Calculated properties

* reaction HI* → H* + I* on Ru(0001) precovered with 3.1 Me-amd per nm², 1.59 nm² cell, Me-amd: N,N'-dimethylacetamidinate: harmonic transition-state theory on RPBE//rev-vdW-DF2 (remark: the saddle is mainly another motion than the bond's breaking; the reactant is unbound in this method, so this means little) log10 of the forward rate constant in s⁻¹ (200 °C) -1.5, log10 of the forward rate constant in s⁻¹ (300 °C) 0.9, log10 of the forward rate constant in s⁻¹ (400 °C) 2.5
* Rh(CHD)* + O* → Rh* + cyclo-CH(O)CHCH₂CH₂CHCH* step on Rh(100), chd: 1,3-cyclohexadiene: harmonic transition-state theory on rev-vdW-DF2 (remark: this method missed its lab check on barriers; the saddle is only one stage's, and another may be higher; a lower path, on which other bonds change too, may exist; the barrier may be too low, as DFT didn't follow the whole path; the barrier may be far too high, as the path may not begin at the reactant's lowest pose; DFT didn't follow the whole path) log10 of the forward rate constant in s⁻¹ (200 °C, per site at unit coverages) -6.0, log10 of the forward rate constant in s⁻¹ (300 °C, per site at unit coverages) -2.8, log10 of the forward rate constant in s⁻¹ (400 °C, per site at unit coverages) -0.6, log10 of the backward rate constant in s⁻¹ (300 °C, per site at unit coverages) 3.3